Computed values

[rev-vdW-DF2] reaction Rh(EtCp)(cod)* → Rh(cyclo[CH2CH2CHCHCH2CHCHCH])(EtCp)* + H* on Rh(111) precovered with 7.6 O per nm², 1.57 nm² cell, cod: 1,5-cyclooctadiene (remark: this method missed its lab check on clean surfaces' barriers; the layer has a lower arrangement that the search missed; the layer rearranges into a higher form than its reference, and a lower one may exist; the search may have missed a lower arrangement of the layer; any barrier to entering the layer is left out): saddle-point energy with respect to the gaseous reactant = -0.46 eV
[HSE06//r2SCAN+rVV10] initially bare tetragonal SrTiO3(001), TiO2-ended, after adsorbing 5.0 HCl per nm², removal of one surface atom as TiCl4(g), 1.21 nm² cell (remark: not checked against measurements; a rebuilt layer, which a real surface needn't reach; an upper bound): E_removal (easiest site found, any ligands from the surface) = 4.44 eV